Calculated properties

B3 Na1 Ni1 O7 [Cmme, No. 67] by r2SCAN+U => net spin moment 0.00 μB per atom
As3 Nb2 [C2/m, No. 12] by r2SCAN meta-GGA => net spin moment 0.00 μB per atom
Ba3V4O13 [C2/c] by r2SCANh => net spin moment 0.00 μB per atom
K2NiF4-type Ca<sub>2</sub>SiO<sub>4</sub> by r2SCAN0 => net spin moment 0.00 μB per atom